DFT results

aqueous HCl etching step breaking the Ti-N bond of Ti(NH2)3-NHTi(NH2)3 (cluster model of nitrogen-rich titanium nitride), adduct-free direct pathway, 1 M etchant as a preformed complex, 3 added explicit waters by PBE0-D3(BJ)/SMD//B3LYP-D4 (remark: this method missed its lab check; the change with temperature is unreliable; the metal has fewer neighbors than in many solids, so may react far more easily than its film; the metal may hold too few waters; ωB97M-V's barriers on metals are below measured ones; forms with a further bridge, which can be much lower, were left out) => log₁₀(k_TST/s⁻¹) per bond (80 °C, [preassociated etchant] = 1 M) 2.8
Zr-O bond-breaking reaction in aqueous etching of Zr silicate by the F⁻ ion (cluster model ZrF3-OSi(OH)3), 3 extra explicit H2O, [etchant] = 1 M, incoming ligand coordinates to the metal first by r2SCAN-D4/SMD//B3LYP-D4 (remark: this method missed its lab check; the change with temperature is unreliable; rough, as its top isn't a saddle; the metal has fewer neighbors than in many solids, so may react far more easily than its film; the metal may hold too few waters; ωB97M-V's barriers on metals are below measured ones; forms with a further bridge, which can be much lower, were left out) => log10(k_Eyring/s⁻¹) per bond at 80 °C with 1 mol/L etchant 6.0
acid hydrolysis of the Si–C bond in SiF3-CH2CH2SiH3 (a cluster model of SiC or SiCO) by H3O⁺ in aqueous solution, 3 additional explicit H₂O, etchant at 1 mol L⁻¹, associative reaction path by PBE0-D3(BJ)/SMD//B3LYP-D4 (remark: this method missed its lab check; the change with temperature is unreliable; probably too high, as the hydronium must stay beside the bond) => log10(k_Eyring/s⁻¹) per bond at 80 °C with 1 mol/L etchant -14.9, log10(k_Eyring/s⁻¹) per bond at 160 °C with 1 mol/L etchant -11.8
H3PO4-mediated Ga–P bond scission in the GaP model cluster Ga(OH)2(H2O)-PH2 in water, 2 extra explicit H2O, [etchant] = 1 M, incoming ligand coordinates to the metal first by ωB97M-V/C-PCM//B3LYP-D4 (remark: this method missed its lab check; the change with temperature is unreliable; the metal has fewer neighbors than in many solids, so may react far more easily than its film; the metal may hold too few waters; ωB97M-V's barriers on metals are below measured ones) => log10(k_Eyring/s⁻¹) per bond at 80 °C with 1 mol/L etchant 2.9, log10(k_Eyring/s⁻¹) per bond at 160 °C with 1 mol/L etchant 4.7
aqueous cleavage of the Si-P bond of SiF3-PH2 (a cluster model of phosphorus-doped silicon) by HF, 3 additional explicit H₂O, etchant at 1 mol L⁻¹, associative reaction path by ωB97M-V/C-PCM//B3LYP-D4 (remark: this method missed its lab check; the change with temperature is unreliable) => log10(k_Eyring/s⁻¹) per bond at 80 °C with 1 mol/L etchant 5.1
Si–Si bond of the Si cluster SiH2F–SiH3 oxidized by aqueous CH3C(O)OOH in the presence of HF, 3 additional explicit water molecules, 1 M preassociated etchant, stepwise oxidation by ωB97M-V/C-PCM//B3LYP-D4 (remark: this method missed its lab check; the change with temperature is unreliable) => log₁₀(k_TST/s⁻¹) per bond (80 °C, [preassociated etchant] = 1 M) -1.6
aqueous Ge–Ge hydrolysis of the germanium model cluster GeH2(GeH3)–GeH3, pure water, 6 explicit water molecules added, direct reaction, no adduct formed by LC-ωPBE-D3(BJ)/SMD//B3LYP-D4 (remark: this method missed its lab check; the change with temperature is unreliable; rough, as its top isn't a saddle; ωB97M-V's barriers for Ge and SiGe are far above those from measured etch rates) => log10(k_Eyring/s⁻¹) per bond at 80 °C in pure water -14.2, log10(k_Eyring/s⁻¹) per bond at 160 °C in pure water -10.8
attack of aqueous HF on Si(SiH3)3–H (molecular model of Si) with Si–H bond rupture, direct path (no adduct), 1 extra explicit water, 1 M etchant by r2SCAN-D4/SMD//B3LYP-D4 (remark: this method missed its lab check; the change with temperature is unreliable) => log10(k_Eyring/s⁻¹) per bond at 80 °C with 1 mol/L etchant -8.9
aqueous cleavage of the Si-O bond of Si(OH)3-OGe(OH)3 (a cluster model of SiGe's oxide) by HF2⁻ with NH4⁺, 3 additional explicit water molecules, 1 M preassociated etchant, associative pathway by LC-ωPBE-D3(BJ)/SMD//B3LYP-D4 (remark: this method missed its lab check; the change with temperature is unreliable) => log₁₀(k_TST/s⁻¹) per bond (80 °C, [preassociated etchant] = 1 M) 4.0
the aqueous cleavage of the Si-N bond of Si(NH2)3-N(SiH3)2 (a cluster model of silicon nitride) by water (helped by H2PO4⁻), 3 further explicit waters, etchant at 1 mol/L, associative path by ωB97M-V/C-PCM//B3LYP-D4 (remark: this method missed its lab check; the change with temperature is unreliable; another of the molecules may react from a side branch more easily; a lower path may exist; ωB97M-V's Si-N barriers are far below those from measured etch rates) => log10(k_Eyring/s⁻¹) per bond at 80 °C with 1 mol/L etchant 0.0, log10(k_Eyring/s⁻¹) per bond at 160 °C with 1 mol/L etchant 0.6
aqueous reaction Ge(OH)3-OH + H3O⁺ (acid hydrolysis of the Ge-O bond), 3 additional explicit H₂O, etchant at 1 mol L⁻¹, associative reaction path by ωB97M-V/C-PCM//B3LYP-D4 (remark: this method missed its lab check; the change with temperature is unreliable; probably too high, as the hydronium must stay beside the bond) => log10(k_Eyring/s⁻¹) per bond at 80 °C with 1 mol/L etchant 4.3, log10(k_Eyring/s⁻¹) per bond at 160 °C with 1 mol/L etchant 4.0
GeF3-OSi(OH)3 + OH⁻ reaction in water (Ge–O bond breaking, Ge silicate cluster model), 3 additional explicit H₂O, etchant at 1 mol L⁻¹, associative reaction path by ωB97M-V/C-PCM//B3LYP-D4 (remark: this method missed its lab check; the change with temperature is unreliable) => log10(k_Eyring/s⁻¹) per bond at 80 °C with 1 mol/L etchant 5.9